According to GGA-PBE, the (001) surface of WMo2 [Fmmm] (20.0 Å film) (remark: doubtful: it includes the strain energy of another functional's geometry) has a surface energy σ of 2.8 J m-2.